First-principles data

PBEsol ΔSCF on r2SCAN+rVV10 geometries gives a Sn atom (in Cl2Sn; bonded to 2 Cl, and to 2 O of the surface) of the adsorbed product of the step O-H* + O-SnCl3* → (O)2SnCl2* + HCl (earlier: SnCl4 binds at O-H and loses Cl as HCl) on amorphous SiO₂ with a surface OH density of 4.1 nm⁻² (adsorbate coverage of 0.69 per nm²) (remark: its lab check passed, but had no case like this; one small patch, and a learned potential made the glass; the surface is metastable, as it has a lower form; its calibration, in a metal, may not carry over; the product may have lower forms) a core-level Sn 3d5/2 binding energy (from the vacuum level of the adsorbate-free surface, calibrated to one measured line) of 493.80 eV.